formula & system & theory & result \\
\hline
hydroxylated (0001) surface of hexagonal La$_2$O$_3$ with 10.0 OH groups per nm² & reaction O-AlMeCl* + H2O → O-AlCl(OH)* + CH4 (co-reactant's ligand exchange; following O-H* + AlMe2Cl → O-AlMeCl* + CH4; the grafted Al is bonded to one O and one OH of the surface), 1.20 nm² supercell & r2SCAN+rVV10 & interatomic distance of the newly created Al-O bond in the reaction product 1.75 Å; interatomic distance of the newly created H-O bond in the reaction product 0.96 Å \\
hydroxylated α-Al$_2$O$_3$(0001) (15.3 bridging OH nm⁻²) & reaction O-H* + Al(iBu)3 → O-Al(iBu)2* + isobutane (first ligand exchange), cell area 1.37 nm² & r2SCAN+rVV10 & Al–O interatomic distance for the new bond in the product structure 1.78 Å \\